Calculated properties

At the revPBE level, a (010) film of ZrO2 (about 8 Å thick) shows a computed direct band gap of 1.995 eV. At the MACE-MPA-0 (machine-learned potential) level, ordered Zr₀.₅Ti₀.₅PdSn (#115) shows a ΔH_mix relative to TiPdSn (F-43m) and ZrPdSn (F-43m) of 3.718 meV per atom. According to r²SCAN, Co₆MoSi₆(10-11) surface (#191) (7.3 Å thick film) (remark: doubtful: it includes the strain energy of another functional's geometry) has a surface energy γ of 2.26 J/m². According to vdW-DF-C09, HfSTe (#156) has a heat of formation of -1.31 eV atom⁻¹. According to r²SCAN, Fe_Zn in MgZn₂O₃ (#119) (-2.4% (001) epitaxial strain, dopant fraction 1/18) (remark: doubtful: the moment doesn't fit the electron count, so bands are partly filled on this k-mesh) has a total spin magnetic moment of the cell of 4.198 Bohr magnetons and a highest spin magnetic moment among all atomic sites of 3.305 Bohr magnetons. According to TPSS, Sc substituting for Ca in CaHgGeSb2 (P-6m2) (1 in 6) (remark: doubtful: it includes the strain energy of another functional's geometry) has a ΔE_sub of 0.05 eV. At the PBE+D3(BJ) level, BiTaSe₄ (#8) shows a mean layer spacing of 6.123 angstrom. At the GGA-PBEsol level, Y_Zr (site 1 of 2) in ordered Hf₀.₂₅Zr₀.₇₅O₂ (#121) (1/6 substitution) shows a total spin magnetic moment of the cell of 0.915 Bohr magnetons and a highest spin magnetic moment among all atomic sites of 0.097 Bohr magnetons. At the LDA level, Geᵢ⁰ in ordered Ge₁.₅Si₁.₅N₄ (#174) (28 atoms per supercell, pure elements as reference) (remark: doubtful: it includes the strain energy of another functional's geometry) shows a defect formation energy of 5.03 eV. According to GGA-PBE, the (100) surface of In2S2Se (C2) (9.9 Å film) has an ionization potential of 5.92 eV. At the HSE level, Sc₃GaB₅Al₃N₁₂ (#157) shows a computed band gap of 3.44 eV. According to MACE-MPA-0 (machine-learned potential), ordered Sn₀.₅Si₀.₅O₂ (#141) has a heat of formation of -2.23 eV atom⁻¹. At the r²SCAN level, In₂CO(11-20) surface (#160) (3.7 Å thick film) shows a CBM depth below vacuum of 4.53 eV. At the r2SCAN0 level, Sb₂Se₃ (#62) shows a computed direct band gap of 1.977 eV. As measured, it has a smallest direct gap of 1.17 eV (orthorhombic, 298 K). At the GGA-PBE level, CdSnO₃ (#12) shows a heat of formation of -1.36 eV atom⁻¹. According to GGA-PBE, Vac_Sb⁰ (next to 3 Al and 1 Ga) in InGaAlSb₃ (#156) (24 atoms per supercell, pure elements as reference) has a defect formation energy of 3.09 eV.